Computed values

## ordered WSe₁.₂Te₀.₈ (space group P-3m1), same cell size and shape as Pt₅Se₆Te₄
LDA results
density of states within about 0.4 eV of the Fermi level: 0.989 states/eV per atom

## Ti₂Cu₃ (space group P4/nmm), shear strain of +3.38% between the [100] and [001] directions
EAM (force field) results
energy relative to the unstrained cell: 3.881 meV/atom
shear stress: 2.588 GPa

## orthorhombic BaSi2 (space group Pnma), at 2 GPa
sX-LDA results
computed band gap: 0.89 eV
experiment: BaSi2 (orthorhombic, BaSi2 type, Pnma) at ambient pressure: band gap = 1.3 eV (300 K, indirect; one of two listed values)

## InAl₇As₇P (space group Cm)
GW (G0W0 from r2SCAN) results
computed band gap: 1.99 eV